According to r2SCAN+rVV10, CH3Cl adsorbed on α-cristobalite SiO2(101) with 4.9 single silanols per nm² (coverage 0.61 per nm², intact) (remark: this method missed its lab check) has an adsorption energy, defined as E(adsorbate/surface) − E(surface) − E(free adsorbate) of -0.41 eV.